First-principles data

ZnCd₂MgO₄ (Amm2, #38) by GGA-PBEsol -> formation energy -1.51 eV/atom
TaTiWMo (F-43m) by TM -> formation energy -0.04 eV/atom
MgAs₂ (Pna2₁, #33) by PET-OMat-S (machine-learned potential) -> formation energy -0.28 eV/atom
AlAu₂Ti (P6₃/mmc, #194) by rev-vdW-DF2 (remark: doubtful: it includes the strain energy of another functional's geometry) -> formation energy -0.40 eV/atom
HgAgCuSiTe₄ (I-4, #82) by HSE -> formation energy -0.22 eV/atom
Ga6ScAlO12 (R-3) by WC (remark: doubtful: it includes the strain energy of another functional's geometry) -> formation energy -2.19 eV/atom
CuNb₂Hf₂ (I4/mmm, #139) by GGA-PBEsol -> formation energy -0.07 eV/atom
InAl2NSb2 (Cm) by r²SCAN -> formation energy -0.30 eV/atom
TiNb2Si2C5 (P3m1) by PET-MAD-S 1.6 (machine-learned potential) -> formation energy -0.16 eV/atom
Al₄Ag₃CuTa₄ (P2/m, #10) by r²SCAN -> formation energy -0.08 eV/atom
CdSr₃S₄ (Pm-3m, #221) by r²SCAN -> formation energy -1.99 eV/atom
Pt2CuAl (Pmmm) by HSE (remark: doubtful: it includes the strain energy of another functional's geometry) -> formation energy -0.84 eV/atom